With r2SCAN meta-GGA, we obtain for Sc<sub>6</sub>As<sub>2</sub>TeSe<sub>3</sub> (No. 12) (remark: metallic, and in good metals electrons carry most of the heat) a Pugh's ratio B/G of 1.60, a longitudinal speed of sound of 5.40 km/s, a transverse wave speed c<sub>T</sub> of 3.15 km/s, a mean sound speed of 3.50 km/s, a characteristic Debye temperature Θ of 375 K and a theoretical minimum κ<sub>L</sub> of 0.85 W/m·K.
Calculations on As2Te2S (P-1) with r2SCAN+rVV10 yield a Pugh's ratio B/G of 2.00, a longitudinal speed of sound of 2.51 km/s, a transverse wave speed c<sub>T</sub> of 1.37 km/s, a mean sound speed of 1.53 km/s, a characteristic Debye temperature Θ of 147 K and a theoretical minimum κ<sub>L</sub> of 0.31 W/m·K.
Calculations on As<sub>5</sub>Te<sub>7</sub>I (No. 8) with r2SCAN+rVV10 yield a Pugh's ratio B/G of 1.38, a longitudinal speed of sound of 2.73 km/s, a transverse wave speed c<sub>T</sub> of 1.66 km/s, a mean sound speed of 1.83 km/s, a characteristic Debye temperature Θ of 175 K and a theoretical minimum κ<sub>L</sub> of 0.35 W/m·K.
With r2SCAN meta-GGA, we obtain for the yttrium nickel phosphide Y<sub>3</sub>Ni<sub>4</sub>P<sub>4</sub> (No. 71) (remark: metallic, and in good metals electrons carry most of the heat) a Pugh's ratio B/G of 1.57, a longitudinal speed of sound of 6.56 km/s, a transverse wave speed c<sub>T</sub> of 3.84 km/s, a mean sound speed of 4.26 km/s, a characteristic Debye temperature Θ of 510 K and a theoretical minimum κ<sub>L</sub> of 1.3 W/m·K.
Calculations on the scandium hafnium nitride Sc<sub>5</sub>HfN<sub>6</sub> (No. 12) with r2SCAN meta-GGA (remark: metallic, and in good metals electrons carry most of the heat) yield a Pugh's ratio B/G of 1.27, a longitudinal speed of sound of 8.82 km/s, a transverse wave speed c<sub>T</sub> of 5.47 km/s, a mean sound speed of 6.03 km/s, a characteristic Debye temperature Θ of 798 K and a theoretical minimum κ<sub>L</sub> of 2.2 W/m·K.
With r2SCAN+rVV10, we obtain for TaNbCS<sub>2</sub> (No. 156) (remark: metallic, and in good metals electrons carry most of the heat) a Pugh's ratio B/G of 1.59, a longitudinal speed of sound of 4.39 km/s, a transverse wave speed c<sub>T</sub> of 2.57 km/s, a mean sound speed of 2.85 km/s, a characteristic Debye temperature Θ of 336 K and a theoretical minimum κ<sub>L</sub> of 0.83 W/m·K.
Calculations on the Ta-Rh-Ir compound TaRh<sub>6</sub>Ir (No. 123) with r2SCAN meta-GGA (remark: metallic, and in good metals electrons carry most of the heat) yield a Pugh's ratio B/G of 1.86, a longitudinal speed of sound of 5.89 km/s, a transverse wave speed c<sub>T</sub> of 3.30 km/s, a mean sound speed of 3.67 km/s, a characteristic Debye temperature Θ of 452 K and a theoretical minimum κ<sub>L</sub> of 1.2 W/m·K.
Calculations on the silver scandium sulfide AgSc<sub>2</sub>S<sub>4</sub> (No. 227) with r2SCAN meta-GGA (remark: metallic, and in good metals electrons carry most of the heat) yield a Pugh's ratio B/G of 4.44, a longitudinal speed of sound of 5.14 km/s, a transverse wave speed c<sub>T</sub> of 2.14 km/s, a mean sound speed of 2.42 km/s, a characteristic Debye temperature Θ of 258 K and a theoretical minimum κ<sub>L</sub> of 0.67 W/m·K.
With r2SCAN meta-GGA, we obtain for the Sc-Zr-In compound ScZr<sub>2</sub>In<sub>3</sub> (No. 65) (remark: metallic, and in good metals electrons carry most of the heat) a Pugh's ratio B/G of 1.72, a longitudinal speed of sound of 4.70 km/s, a transverse wave speed c<sub>T</sub> of 2.69 km/s, a mean sound speed of 2.99 km/s, a characteristic Debye temperature Θ of 317 K and a theoretical minimum κ<sub>L</sub> of 0.71 W/m·K.
Calculations on the La-Co-Ru-Au compound La<sub>6</sub>CoRu<sub>2</sub>Au (No. 146) with r2SCAN meta-GGA (remark: metallic, and in good metals electrons carry most of the heat) yield a Pugh's ratio B/G of 3.30, a longitudinal speed of sound of 2.89 km/s, a transverse wave speed c<sub>T</sub> of 1.34 km/s, a mean sound speed of 1.51 km/s, a characteristic Debye temperature Θ of 146 K and a theoretical minimum κ<sub>L</sub> of 0.33 W/m·K.
Calculations on NiSn3 (P63/m) with r2SCAN meta-GGA (remark: metallic, and in good metals electrons carry most of the heat) yield a Pugh's ratio B/G of 1.91, a longitudinal speed of sound of 3.74 km/s, a transverse wave speed c<sub>T</sub> of 2.07 km/s, a mean sound speed of 2.31 km/s, a characteristic Debye temperature Θ of 246 K and a theoretical minimum κ<sub>L</sub> of 0.56 W/m·K.
Calculations on the barium copper zirconium sulfide Ba<sub>2</sub>CuZrS<sub>5</sub> (No. 36) with r2SCAN+rVV10 (remark: metallic, and in good metals electrons carry most of the heat) yield a Pugh's ratio B/G of 2.22, a longitudinal speed of sound of 4.20 km/s, a transverse wave speed c<sub>T</sub> of 2.23 km/s, a mean sound speed of 2.49 km/s, a characteristic Debye temperature Θ of 256 K and a theoretical minimum κ<sub>L</sub> of 0.57 W/m·K.